First-principles data

Formula & Space group & System & Functional & Remark & Result \\
\hline
amorphous InGaZnO_x (In/Ga/Zn molar ratio 3/2/1) & - & O atom (bonded to 2 In and 1 Ga; 2.31 Å from the defect) at interstitial H (charge -1; as a hydroxyl; nearest metals Ga at 2.6 Å, Ga at 2.6 Å, In at 2.6 Å, Ga at 2.6 Å and In at 2.7 Å) & HSE06 on r2SCAN geometries & such values missed their lab check; a learned potential made the glass; it may ionize in a larger cell; metals trap two of the electrons, and in HSE06 such forms are almost never as stable as charge +1 & ¹⁷O C_Q 5.14 MHz \\
(V_O + F) complex near the SiO₂/4H-SiC interface, polar faces & - & 2.6 Å inside the amorphous SiO₂ layer from interface 1, which it forms with the Si face ((0001)) of 4H-SiC & HSE & one site in one model; the passivant doesn't stay bonded at the defect; not checked against measurements & binding energy (positive if bound) relative to interstitial F 3.2 Å into the amorphous SiO2 (Fermi level at the CBM of 4H-SiC) 1.84 eV \\
ZrSiO4 & I41/amd & P on Si's site next to P on Si's site, charge +1, spin 1/2, about Cs symmetry, nucleus: P with 4 O at 1.52 to 1.55 Å, part of the defect, 3.7 Å from the atom with the most spin & DD-PBE0 on HSE06 geometries & this charge is never the stable one; the isotropic part lacks core polarization & ³¹P Fermi contact hyperfine constant 1.37 MHz; axial hyperfine parameter b of phosphorus-31 (with A∥ = a + 2b) 2.53 MHz \\
rhombohedral LaAlO3 & R-3c & Fe on Al's site, net spin 5 μB at charge 0 and 4 μB at charge -1 & r²SCAN & this method missed its lab check & acceptor level (0/-) above Ev 3.16 eV; acceptor level (0/-) below Ec 1.23 eV \\
tetragonal (P42/nmc) ZrO2 with Ge on 6.25% of the cation sites and Ti on 6.25% of the cation sites & - & stress-free, one quasi-random Zr28Ge2Ti2O64 cell & r²SCAN & not checked against measurements; the tetragonal cell is distorted, and is tetragonal only on average & calculated bandgap energy (counting any defect levels) 3.40 eV \\
the aqueous oxidation of the Si-Ge bond of Si(GeH3)(SiH3)(OH)-GeH3 (a cluster model of SiGe) by peracetic acid & - & 3 further explicit waters, etchant at 1 mol/L, multistep oxidation & ωB97M-V/SMD//B3LYP-D4 & this method missed its lab check; ωB97M-V's barriers for Ge and SiGe are far above those from measured etch rates & Gibbs free energy barrier at 25 °C (largest rise from the reactants or any preceding minimum) 87.5 kJ/mol; log10(k_Eyring/s⁻¹) per bond at 25 °C with 1 mol/L etchant -2.5; log_10 of the second-order transition-state theory rate constant per bond in M⁻¹ s⁻¹ (25 °C, dilute limit) -2.5 \\
wurtzite AlN & P63mc & Be on Al's site next to Mg on Al's site, charge -1, spin 1/2, about Cs symmetry, nucleus: N with 3 Al at 1.84 to 1.87 Å and 1 Mg at 2.01 Å, 3.38 Å from the atom with the most spin, mean of 2 alike & PBEsol on HSE06 geometries & the sign means little, as η is near 1 & ¹⁴N nuclear quadrupole coupling constant -0.45 MHz \\
polar o-phase (Pca21) ZrO₂ (001) film with 6 layers of metal ions and vacuum on both sides & - & polar c axis, 1×2 cell, 2 OH⁻ on the P+ face, 2 H⁺ on the P− face and 1 Hf_Zr per 53 Å², Hf in the P+ surface cation layer & one-shot HSE06 on r2SCAN+rVV10 orbitals and geometries & not checked against measurements; sensitive to the arrangement of H; the k-mesh can miss a band edge & ionization potential (IP) on the positive-polarization side 7.60 eV; ionisation potential at the negatively polarised face 6.64 eV; P+ surface electron affinity 2.27 eV; E_vac − E_CBM at the negative polar face 1.30 eV; calculated bandgap energy (counting any surface states) 5.34 eV \\
iridium & Fm-3m & brittle cleavage along a (111) sheet of W solutes occupying Ir lattice sites, 3.91 W atoms/nm² (1 per 4 primitive surface cells), charge-neutral supercell, cleaved between atomic layers 2.22 Å apart & r²SCAN & - & energy per unit area to pull the two halves far apart without relaxation 5.494 J/m2 \\
OH-terminated monoclinic ZrO₂(001) (7.5 bridging OH nm⁻²) & - & band of the antisymmetric C-H stretch of CH3 bonded to Si (6 modes per cell) at the reacting site after the step O-H* + SiMe3(NMe2) → O-SiMe3* + HNMe2, 1.1 nm² per periodic cell & GGA-PBEsol & the product may have lower forms & average length of the bonds undergoing the stretching vibration 1.104 Å \\
Si vacancy near the Si₄O₅N₂/Si(001) interface & - & z = 1.0 Å into Si, with z = 0 at interface 1 & HISS & one site in one model; one charge is only metastable; its rebonding leaves an atom further out short of a bond; the same calculation in HSE06 missed its lab check & thermodynamic charge-state transition energy (+2/+1) from the top of the silicon valence band -0.22 eV \\
amorphous InGaZnO_x (In/Ga/Zn molar ratio 3/1/2) & - & In atom (bonded to 5 O; 3.98 Å from the defect) at an O vacancy holding one H (charge -1; as H on metal; the missing O was bonded to 1 In and 3 Zn; nearest metals Zn at 1.7 Å, Zn at 1.9 Å, In at 2.0 Å, Zn at 2.1 Å and Zn at 3.3 Å) & r²SCAN & not checked against measurements; a learned potential made the glass; it may ionize in a larger cell; metals trap two of the electrons, and in HSE06 such forms are almost never as stable as charge +1; without the cell's charged background, about 0.2 eV higher per unit of positive charge; with the core hole its sign may differ & initial-state In 1s core-level binding energy shift relative to the In average in the defect-free film 0.13 eV; initial-state contribution to the In 1s binding energy shift, referenced to the same atom with no defect present 0.08 eV \\
polar o-ZrO₂ co-doped on the cation sublattice with Sc (12.5%) and W (6.25%) & - & cell and ions relaxed to zero stress, single Zr₂₆Sc₄W₂O₆₄ SQS cell & r2SCAN+rVV10 & - & average Born effective charge of Sc 4.09 e; average Born effective charge of Zr 5.39 e; average Born effective charge of W 6.71 e; average Born effective charge of O -2.65 e \\
bare GaN(10-10) & - & ordered monolayer of the carboxylic acid C12H24O2 (R-COOH → RCOO* + H*, R = undecyl, H* on a surface anion), 3.04 molecules per nm², 1 per cell & optB88-vdW on rev-vdW-DF2 geometries & not checked against measurements & SAM formation energy per molecule vs the unfunctionalized surface and gas-phase precursor (negative if exothermic) -4.68 eV \\
amorphous indium gallium oxide with an atomic In:Ga ratio of 3:1 & - & O atom (bonded to 3 In and 1 Ga; 3.50 Å from the defect) at an O vacancy (charge 0; the missing O was bonded to 3 In; nearest metals In at 1.6 Å, In at 1.8 Å, In at 2.3 Å, Ga at 3.6 Å and In at 3.8 Å) & LAK on r2SCAN geometries & such values missed their lab check; a learned potential made the glass & ¹⁷O C_Q 2.83 MHz \\
hafnium oxide & Pca2₁ & Ti_Hf-Si_Hf, charge +1, spin 1/2, about C1 symmetry, nucleus: Hf with 7 O at 2.08 to 2.25 Å, 3.64 Å from the atom with the most spin & r2SCAN on HSE06 geometries & a lower, rearranged state exists; the electron may be partly the host's own & local spin population from Voronoi analysis -0.001 electrons \\
amorphous InGaZnO_x (In/Ga/Zn molar ratio 3/1/1) & - & O atom (bonded to 3 In and 1 Zn; 3.02 Å from the defect) at an O vacancy (charge 0; the missing O was bonded to 3 In and 1 Zn; nearest metals In at 2.0 Å, In at 2.1 Å, Zn at 2.5 Å, In at 2.7 Å and Zn at 2.9 Å) & LAK on r2SCAN geometries & such values missed their lab check; a learned potential made the glass; it may ionize in a larger cell & ¹⁷O C_Q 2.57 MHz \\
6-cation-layer rutile (P42/mnm) GeO₂(101) slab in vacuum & - & 2×1 supercell, 5 HF adsorbed on each surface per 46 Å² cell & r2SCAN on r2SCAN+rVV10 geometries & not checked against measurements; some molecules are loosely bound and turn easily; sensitive to the arrangement of H & absolute difference in E_vac between the top and bottom surfaces 0.52 eV \\
Ti substituting for Ni at the coincidence interface of NiAl(110) with bcc Ta(110) & - & A = 0.70 nm² per solute, coincidence lattice of 2:3 surface meshes, azimuthal rotation 0°, Ta strained by 0.1% and 0.1% & RPBE & the same calculation in r2SCAN missed its lab check; an idealized interface, with no sites tried inside the Ta; the conductor would break within itself first & Rice-Wang ΔW_sep per solute, solute retained on the cleaved Ta surface (< 0 embrittling) 0.74 eV \\
abstraction Ga(C₂H₅)₃(g) + CF₃(g) → Ga(C₂H₄)(C₂H₅)₂(g) + CHF₃(g) & - & - & ωB97X-D3(BJ) & - & first reactant's reacting C–H bond length 1.10 Å; Mayer's bond order for the reacting carbon-hydrogen bond in the first-listed reactant 0.97; Hirshfeld charge q_Ga in reactant 1 0.50 e; reaction-centre C charge in the first reactant by Hirshfeld partitioning -0.13 e \\
cubic boron arsenide & - & diffusion of interstitial gold, path: the lowest for long-range travel, charge +1 & r²SCAN & not checked against measurements & lowest principal value of the migration dipole tensor, P_saddle − ⟨P_ground⟩ with the ground state averaged over its orientations (positive when it dilates the lattice) -9.2 eV; second-largest eigenvalue of the migration dipole tensor P_sad − ⟨Pgs⟩, ground state averaged over its orientations, positive sign for dilation 9.1 eV; largest principal value of the saddle-point elastic dipole tensor relative to the orientationally averaged ground-state dipole tensor (positive for lattice expansion) 13.2 eV \\
an extra Ir atom in amorphous Y2Si2O7 & - & charge +1, mean over cells & DD-PBE0 on r2SCAN geometries & not checked against measurements; a learned potential made the glass; a lower path may be missing & Em for migration 10 Å away from the lowest-energy site 3.04 eV \\
amorphous InGaZnO_x (In/Ga/Zn molar ratio 1/2/1) & - & Ga atom (bonded to 4 O; 3.65 Å from the defect) at an O vacancy (charge 0; the missing O was bonded to 1 In, 1 Ga and 1 Zn; nearest metals Ga at 1.6 Å, Zn at 1.8 Å, In at 2.5 Å, Zn at 3.2 Å and Ga at 3.3 Å) & r²SCAN & not checked against measurements; a learned potential made the glass; with the core hole its sign may differ & initial-state Ga 1s core-level binding energy shift relative to the Ga average in the defect-free film -0.03 eV; initial-state contribution to the Ga 1s binding energy shift, referenced to the same atom with no defect present 0.20 eV \\
slab of Ge(110) whose top-layer atoms are each capped with one H & - & etch step (*Ge)(*GeH)2Ge(OH) + H2O(g) → (*Ge)(*GeH)Ge(OH)2 + *GeH2 (H2O breaking the Ge-Ge chain bond), A_cell = 1.36 nm² & rev-vdW-DF2//r2SCAN+rVV10 & not checked against measurements & initial-state adsorption energy Ead (negative for binding) -0.35 eV; E(product) − E(separated reactants) 0.93 eV \\
Ti-alloyed polar Pca2₁ HfO₂ with Ti on 12.5% of cation sites & - & (111) film, 0% biaxial strain, Hf₂₈Ti₄O₆₄ SQS cell, homogeneous polarization switching via Pbcm with O crossing the cation planes & r2SCAN+rVV10 & - & mean anion displacement relative to the cations 0.694 Å; mean effective charge of an anion over its switching displacement -2.04 e \\
α-cristobalite SiO₂(101) slab bearing 4.9 single silanols (≡Si-OH) per square nanometer of surface & - & band of the antisymmetric Ru-C stretch of C bonded to O and Ru (mixed with the torsion of OH bonded to Si; one mode per cell) at the reacting site after the step Ru(chd)(CO)3 → Ru(chd)(CO)2* + CO (chd = 1,3-cyclohexadiene), 1.6 nm² per periodic cell & r2SCAN+rVV10 & such values missed their lab check in r2SCAN+rVV10; the product may have lower forms & harmonic frequency 508 cm-1 \\
AlCl/Rh(100) & - & slab cell with a surface area of 1.16 nm² & optB88-vdW//rev-vdW-DF2 & not checked against measurements & mean adsorption energy (per adsorbate, negative for favorable adsorption) at a surface density of 0.9 nm⁻² -3.72 eV; mean adsorption energy (per adsorbate, negative for favorable adsorption) at a surface density of 6.9 nm⁻² -3.88 eV; mean adsorption energy (per adsorbate, negative for favorable adsorption) at a surface density of 8.6 nm⁻² -3.74 eV; mean adsorption energy (per adsorbate, negative for favorable adsorption) at a surface density of 10.3 nm⁻² -3.56 eV; mean adsorption energy (per adsorbate, negative for favorable adsorption) at a surface density of 11.2 nm⁻² -3.33 eV \\
polar o-ZrO₂ co-doped on the cation sublattice with Si (3.12%) and Ti (3.12%) & - & σ = 0, one Zr₃₀SiTiO₆₄ SQS supercell, coherent polarization reversal with polar/spacer layer exchange & DFT-LDA & not checked against measurements; the polar phase is strongly distorted & ferroelectric switching barrier 0.8 meV per formula unit; energy offset of the reversed-polarization state from the starting state, without dopant migration -0.6 meV per formula unit; spontaneous polarization Ps (half the switched charge along c) 39.2 μC/cm2 \\
Si₃N₄(0001) (β phase, clean surface) & - & band of the N-C stretch of CH2 bonded to C and N (mixed with the C-C stretch of CH3 bonded to C; the 3rd highest in wavenumber of 4 such; 2 modes per cell) at the reacting site after the step Hf(NEtMe)4 → Hf(NEtMe)3* + NEtMe*, 1.5 nm² per periodic cell & rev-vdW-DF2 & such values missed their lab check in r2SCAN+rVV10; the product may have lower forms & harmonic band position averaged over modes with intensities as weights 854 cm-1 \\
cubic yttrium oxide & Ia-3 & N_O-Al_Y, defect charge +3, Y site with CN = 6, host d(Y–O) = 2.25–2.33 Å & r²SCAN & - & QTAIM charge of a single Y atom 4.3 Å away from the defect centre 2.19 e; QTAIM charge of a single Y atom 4.4 Å away from the defect centre 2.21 e \\
pristine NiAl(110) & - & ordered monolayer of the carboxylic acid C7H6O2 (R-COOH → RCOO* + ½ H2, R = phenyl), 3.46 molecules/nm², 2 per cell & rev-vdW-DF2 & this kind of calculation missed its lab check; such changes were mostly too negative & coating-induced work function change -1.90 eV \\
clean TiN(100) & - & one impact of a neutral 5 eV H atom, incident along the normal, aimed at a point 0.1 Å from the highest Ti atom, on a line that passes 0.10 Å from Ti 0.2 Å below the top and 0.10 Å from N 2.2 Å below the top, slab at 0 K, at the moment of the greatest force on the projectile & r2SCAN+rVV10 on r2SCAN geometries & not checked against measurements; one trajectory, not a mean; leaves out the loss to the electrons, which may be larger & potential energy relative to the slab at rest and the projectile at infinity 4.86 eV \\